Q: What does rev-vdW-DF2 give for Sc4SiGeS2 [I-4m2]?
A: The ΔH_f is -1.47 eV per atom.

Task: estimate the PBEsol result for Nb4Ag3 [P6/mmm].
Answer: ΔH_f 0.28 eV per atom

Task: estimate the r²SCAN result for TaWGeSi3 [P4mm] (ε_biax = +1.6% in the (100) plane, all other strains zero).
Answer: avg. NN distance r_NN 2.666 Å, shortest center-to-vertex distance in the Ta coordination polyhedron 2.685 Å and d_max from Ta to its first coordination shell 2.788 Å

Task: estimate the r²SCAN result for Nb4InB2P [P-6m2].
Answer: ΔH_f -0.71 eV per atom

Task: estimate the HSE03 result for B2 MgLa.
Answer: D(E) averaged from about 0.2 eV below to about 0.2 eV above E_F 0.870 states/eV per atom and avg. Fermi velocity v_F 4.073 10⁵ m/s

Task: estimate the PBEsol result for MnRu2Sn [R-3m] (lattice fixed to that of MnRu2Ga).
Answer: avg. NN distance r_NN 2.551 Å and ⟨d⟩ from the Sn site to its 8 NNs 2.560 Å

Q: What does HSE06 give for Hf2CN4 [P-3m1]?
A: The a-axis lattice constant is 3.521 Å, the length of lattice vector c is 8.023 Å, the density is 8.194 g/cc and the avg. NN distance r_NN is 1.715 Å.

Task: estimate the PBE0 result for K2CdCl2Br2 [I4/mmm] (remark: without LO-TO splitting).
Answer: highest optical phonon frequency at Γ 237 1/cm

Task: estimate the GLLB-SC result for zinc-blende aluminum arsenide (under +3.6% shear between [001] and [110]).
Answer: theoretical smallest valence-to-conduction band gap at the same k-point 3.036 eV
As measured, unstrained AlAs (zincblende, F-43m) has a smallest direct gap of 3.14 eV (300 K, transmission).

Task: estimate the GW (G₀W₀@HSE06) result for KAgB2O4 [Cm].
Answer: theoretical bandgap 6.17 eV

Task: estimate the PBEsol result for Tl3In2Cl2Br3 [Cm] (+2.4% biaxial strain in the (001) plane) (remark: without LO-TO splitting).
Answer: highest optical phonon frequency at Γ 123 1/cm

Task: estimate the PBEsol result for LaBiAl2O6 [R3] ((0001)-plane biaxial strain: +2%).
Answer: lowest zone-centre optic mode frequency (negative when imaginary) 82.75 1/cm, one-third of the trace of the high-frequency dielectric tensor 5.584, long-wavelength index of refraction (isotropic average) 2.363 and signed birefringence (n_ε − n_ω) -0.035

Q: What does r²SCAN give for Li2AgInCl6 [R3]?
A: The lowest zone-centre optic mode frequency (negative when imaginary) is 42.56 1/cm, the one-third of the trace of the high-frequency dielectric tensor is 3.362 and the long-wavelength index of refraction (isotropic average) is 1.834.

Q: What does r2SCAN+D3(BJ) give for Al2GaP3 [R3]?
A: The low-frequency dielectric constant is 10.1.

Q: What does HSE06 give for CuTaGe [I4/mmm]?
A: The theoretical bandgap is 0.00 eV.

Q: What does HISS give for AgInTe2 [I-42d] (at 0.5 GPa)?
A: The lowest zone-centre optic mode frequency (negative when imaginary) is 33.29 1/cm.

Task: estimate the r²SCAN result for Sb2Ti4O11 [C2/m].
Answer: CBM effective mass 1.45 m_0

Task: estimate the r2SCANh result for Cu2GaBTeSe3 [P1].
Answer: theoretical bandgap 1.77 eV

Task: estimate the HSE06 result for beta-yttrium pyrosilicate.
Answer: theoretical bandgap 6.61 eV

Q: What does CHGNet 0.3.0 (machine-learned potential) give for Co3Al2Ge2 [Immm] (ε_biax = +1% in the (100) plane, all other strains zero)?
A: The lowest zone-centre optic mode frequency (negative when imaginary) is 47.48 1/cm.

Q: What does PBEsol give for BeZn2CdSeTe3 [Pm] (at 8 GPa) (remark: without LO-TO splitting)?
A: The highest optical phonon frequency at Γ is 538 1/cm.

Task: estimate the HSE06 result for CaBiAsO6 [P312] ((11-20)-plane biaxial strain: +1%).
Answer: theoretical bandgap 3.23 eV

Task: estimate the PBEsol result for Zn7Sb [P-6m2].
Answer: ΔH_f 0.14 eV per atom

Task: estimate the HSE06 result for chalcopyrite zinc tin nitride [I-42d] ((001)-plane biaxial strain: +0.5%).
Answer: lowest zone-centre optic mode frequency (negative when imaginary) 148.0 1/cm